According to optB88-vdW on rev-vdW-DF2 geometries, an ordered monolayer of the phosphonic acid C6H7O3P (R-PO(OH)2 → RPO3* + H2, R = phenyl) on clean Ni(111) single-crystal surface (4.81 × 10¹⁴ molecules/cm², 2 per cell) (remark: not checked against measurements) has a reaction energy per molecule relative to the uncoated surface and gas-phase molecules (negative = favorable) of -1.39 eV. At the BEEF-vdW on rev-vdW-DF2 geometries level, an ordered monolayer of the amine C10H6F17N (R-NH2 → RNH2*, R = 1H,1H,2H,2H-perfluorodecyl) on bare monoclinic ZrO2(001) (2.48 molecules per nm², 2 per cell) (remark: not checked against measurements; the surface may rebuild to a lower form; includes a rearrangement of the surface) shows a reaction energy per molecule relative to the uncoated surface and gas-phase molecules (negative = favorable) of -1.91 eV. At the r2SCAN+rVV10 on rev-vdW-DF2 geometries level, an ordered monolayer of the phosphonic acid C12H24F3O3P (R-PO(OH)2 → RPO3H* + H*, R = 12,12,12-trifluorododecyl, H* on a surface anion) on adsorbate-free anatase TiO$_2$(101) (3.88 × 10¹⁴ molecules/cm², 3 per cell) (remark: not checked against measurements; protons moved, so the layer isn't quite the equation's product) shows a reaction energy per molecule relative to the uncoated surface and gas-phase molecules (negative = favorable) of -3.23 eV. According to rev-vdW-DF2, an ordered monolayer of the thiol C7H8S (R-SH → RS* + ½ H2, R = benzyl) on bare (110) surface of NiAl (3.46 × 10¹⁴ molecules/cm², 2 per cell) (remark: not checked against measurements) has a reaction energy per molecule relative to the uncoated surface and gas-phase molecules (negative = favorable) of -1.56 eV, a reaction energy per unit area relative to the uncoated surface and gas-phase molecules (negative = favorable) of -5.4 eV/nm² and a work function of the surface without the monolayer of 4.89 eV. At the r2SCAN+rVV10 on rev-vdW-DF2 geometries level, an ordered monolayer of the alkene C12H7F17 (Si-H* + R-CH=CH2 → Si-CH2CH2R*, R = 1H,1H,2H,2H-perfluorodecyl) on hydrogen-terminated silicon (110) surface with a single hydrogen atom on every outermost silicon atom (3.19 × 10¹⁴ molecules/cm², 2 per cell) (remark: not checked against measurements) shows a reaction energy per molecule relative to the uncoated surface and gas-phase molecules (negative = favorable) of -2.28 eV. According to r2SCAN+rVV10 on rev-vdW-DF2 geometries, an ordered monolayer of the carboxylic acid C5H10O2 (R-COOH → RCOO* + ½ H2, R = butyl) on clean Pd(111) single-crystal surface (5.09 × 10¹⁴ molecules/cm², 1 per cell) (remark: not checked against measurements; r2SCAN+rVV10's magnetism here may be an artefact) has a reaction energy per molecule relative to the uncoated surface and gas-phase molecules (negative = favorable) of -0.69 eV and a work function of the surface without the monolayer of 5.34 eV. According to r2SCAN+rVV10 on rev-vdW-DF2 geometries, an ordered monolayer of the thiol C2H6S (R-SH → RS* + ½ H2, R = ethyl) on clean Ir(111) single-crystal surface (5.24 × 10¹⁴ molecules/cm², 1 per cell) (remark: not checked against measurements; a thicker slab probably binds a little more strongly) has a reaction energy per molecule relative to the uncoated surface and gas-phase molecules (negative = favorable) of -1.85 eV. According to r2SCAN+rVV10 on rev-vdW-DF2 geometries, an ordered monolayer of the carboxylic acid C7HF5O2 (R-COOH → RCOO* + ½ H2, R = pentafluorophenyl) on clean Au(111) single-crystal surface (3.92 × 10¹⁴ molecules/cm², 2 per cell) (remark: not checked against measurements; without the herringbone reconstruction) has a reaction energy per molecule relative to the uncoated surface and gas-phase molecules (negative = favorable) of -0.40 eV and a work function of the surface without the monolayer of 5.30 eV. According to BEEF-vdW on rev-vdW-DF2 geometries, an ordered monolayer of the sulfonic acid C10H5F17O3S (R-SO3H → RSO3* + ½ H2, R = 1H,1H,2H,2H-perfluorodecyl) on clean Co(0001) single-crystal surface (3.81 × 10¹⁴ molecules/cm², 2 per cell) (remark: not checked against measurements) has a reaction energy per molecule relative to the uncoated surface and gas-phase molecules (negative = favorable) of -1.77 eV and a work function of the surface without the monolayer of 5.14 eV. According to optB88-vdW on rev-vdW-DF2 geometries, an ordered monolayer of the phosphonic acid C8H19O3P (R-PO(OH)2 → RPO3H* + ½ H2, R = octyl) on clean Ru(10-10) single-crystal surface (3.49 × 10¹⁴ molecules/cm², 2 per cell) (remark: not checked against measurements) has a reaction energy per molecule relative to the uncoated surface and gas-phase molecules (negative = favorable) of -3.27 eV. According to rev-vdW-DF2, an ordered monolayer of the amine C10H6F17N (R-NH2 → RNH2*, R = 1H,1H,2H,2H-perfluorodecyl) on clean Cu(110) single-crystal surface (2.79 × 10¹⁴ molecules/cm², 1 per cell) (remark: not checked against measurements; a thicker slab binds a little more weakly) has a reaction energy per molecule relative to the uncoated surface and gas-phase molecules (negative = favorable) of -1.54 eV and a reaction energy per unit area relative to the uncoated surface and gas-phase molecules (negative = favorable) of -4.3 eV/nm². According to optB88-vdW on rev-vdW-DF2 geometries, an ordered monolayer of the silanetriol C10H7F17O3Si (O-H* + R-Si(OH)3 → O-Si(OH)2R* + H2O, R = 1H,1H,2H,2H-perfluorodecyl) on α-quartz SiO2(10-10) with 7.6 vicinal silanols per nm² (3.82 × 10¹⁴ molecules/cm², 1 per cell) (remark: not checked against measurements; the silanes aren't cross-linked) has a reaction energy per molecule relative to the uncoated surface and gas-phase molecules (negative = favorable) of -1.72 eV. At the BEEF-vdW on rev-vdW-DF2 geometries level, an ordered monolayer of C6H6O (R-OH → RO* + ½ H2, R = phenyl) on bare (100) surface of TiN (3.74 × 10¹⁴ molecules/cm², 1 per cell) (remark: not checked against measurements) shows a reaction energy per molecule relative to the uncoated surface and gas-phase molecules (negative = favorable) of -1.42 eV and a work function of the surface without the monolayer of 3.15 eV. According to optB88-vdW on rev-vdW-DF2 geometries, an ordered monolayer of the carboxylic acid C11H5F17O2 (R-COOH → RCOO* + H*, R = 1H,1H,2H,2H-perfluorodecyl, H* on a surface anion) on bare hexagonal La2O3(0001) (2.99 molecules per nm², 2 per cell) (remark: not checked against measurements; includes a rearrangement of the surface) has a reaction energy per molecule relative to the uncoated surface and gas-phase molecules (negative = favorable) of -3.04 eV. According to rev-vdW-DF2, an ordered monolayer of the carboxylic acid C5H10O2 (R-COOH → RCOO* + H*, R = butyl, H* on a surface anion) on bare rutile SnO2(110) (4.66 molecules per nm², 2 per cell) (remark: not checked against measurements; sensitive to the slab's thickness; not every molecule is bonded to the surface; protons moved, so the layer isn't quite the equation's product) has a reaction energy per molecule relative to the uncoated surface and gas-phase molecules (negative = favorable) of -2.08 eV and a reaction energy per unit area relative to the uncoated surface and gas-phase molecules (negative = favorable) of -9.7 eV/nm². According to rev-vdW-DF2, an ordered monolayer of the aminosilane C10H12F5NSi (O-H* + R-SiMe2(NMe2) → O-SiMe2R* + HNMe2, R = pentafluorophenyl) on α-Al$_2$O$_3$(0001) hydroxylated to 15.3 bridge-bonded OH per nm² (2.56 × 10¹⁴ molecules/cm², 2 per cell) (remark: not checked against measurements) has a reaction energy per molecule relative to the uncoated surface and gas-phase molecules (negative = favorable) of -0.20 eV and a reaction energy per unit area relative to the uncoated surface and gas-phase molecules (negative = favorable) of -0.5 eV/nm². At the r2SCAN+rVV10 on rev-vdW-DF2 geometries level, an ordered monolayer of the alcohol C12H26O (R-OH → RO* + ½ H2, R = dodecyl) on bare Pt(111) (3.75 molecules per nm², 1 per cell) (remark: not checked against measurements) shows a reaction energy per molecule relative to the uncoated surface and gas-phase molecules (negative = favorable) of -0.72 eV and a work function of the surface without the monolayer of 5.84 eV. At the rev-vdW-DF2 level, an ordered monolayer of the carboxylic acid C8H8O2 (R-COOH → RCOO* + ½ H2, R = benzyl) on clean Rh(111) single-crystal surface (4.6 × 10¹⁴ molecules/cm², 2 per cell) (remark: not checked against measurements) shows a reaction energy per molecule relative to the uncoated surface and gas-phase molecules (negative = favorable) of -1.15 eV, a reaction energy per unit area relative to the uncoated surface and gas-phase molecules (negative = favorable) of -5.3 eV/nm² and a work function of the surface without the monolayer of 5.46 eV. At the optB88-vdW on rev-vdW-DF2 geometries level, an ordered monolayer of the aminosilane C11H19NSi (O-H* + R-SiMe2(NMe2) → O-SiMe2R* + HNMe2, R = benzyl) on OH-terminated 4H-SiC(0001), one OH per outermost Si atom (2.44 × 10¹⁴ molecules/cm², 1 per cell) (remark: not checked against measurements; on the hexagonally stacked one of this polytype's two terraces) shows a reaction energy per molecule relative to the uncoated surface and gas-phase molecules (negative = favorable) of -0.60 eV. At the rev-vdW-DF2 level, an ordered monolayer of the alcohol C12H26O (R-OH → RO* + H*, R = dodecyl, H* on a surface anion) on unpassivated (110) face of rutile-structured GeO$_2$ (4.2 × 10¹⁴ molecules/cm², 3 per cell) (remark: not checked against measurements; sensitive to the slab's thickness; protons moved, so the layer isn't quite the equation's product) shows a reaction energy per molecule relative to the uncoated surface and gas-phase molecules (negative = favorable) of -2.21 eV and a reaction energy per unit area relative to the uncoated surface and gas-phase molecules (negative = favorable) of -9.3 eV/nm². At the r2SCAN+rVV10 on rev-vdW-DF2 geometries level, an ordered monolayer of the carboxylic acid C3H6O2 (R-COOH → RCOO* + ½ H2, R = ethyl) on clean Al(111) single-crystal surface (3.63 × 10¹⁴ molecules/cm², 1 per cell) (remark: not checked against measurements; a thicker slab binds a little more weakly) shows a reaction energy per molecule relative to the uncoated surface and gas-phase molecules (negative = favorable) of -1.90 eV. At the r2SCAN+rVV10 on rev-vdW-DF2 geometries level, an ordered monolayer of the phosphonic acid C6H6F9O3P (R-PO(OH)2 → RPO3H* + H*, R = 1H,1H,2H,2H-perfluorohexyl, H* on a surface anion) on bare m-HfO$_2$(001) surface (1.9 × 10¹⁴ molecules/cm², 1 per cell) (remark: not checked against measurements; the surface may rebuild to a lower form; protons moved, so the layer isn't quite the equation's product; includes a rearrangement of the surface) shows a reaction energy per molecule relative to the uncoated surface and gas-phase molecules (negative = favorable) of -5.39 eV. According to optB88-vdW on rev-vdW-DF2 geometries, an ordered monolayer of the sulfonic acid C12H26O3S (R-SO3H → RSO3* + H*, R = dodecyl, H* on a surface anion) on bare (10-10) surface of AlN (3.24 × 10¹⁴ molecules/cm², 1 per cell) (remark: not checked against measurements) has a reaction energy per molecule relative to the uncoated surface and gas-phase molecules (negative = favorable) of -6.39 eV. At the rev-vdW-DF2 level, an ordered monolayer of the carboxylic acid C7H6O2 (R-COOH → RCOO* + H*, R = phenyl, H* on a surface anion) on bare β-Ga2O3(010) (1.46 molecules per nm², 1 per cell) (remark: not checked against measurements; the uncoated surface has a lower, rebuilt form) shows a reaction energy per molecule relative to the uncoated surface and gas-phase molecules (negative = favorable) of -3.22 eV and a reaction energy per unit area relative to the uncoated surface and gas-phase molecules (negative = favorable) of -4.7 eV/nm². At the r2SCAN+rVV10 on rev-vdW-DF2 geometries level, an ordered monolayer of the carboxylic acid C12H24O3 (R-COOH → RCOO* + H*, R = 11-hydroxyundecyl, H* on a surface anion) on bare (10-10) surface of GaN (2.43 × 10¹⁴ molecules/cm², 2 per cell) (remark: not checked against measurements) shows a reaction energy per molecule relative to the uncoated surface and gas-phase molecules (negative = favorable) of -4.57 eV.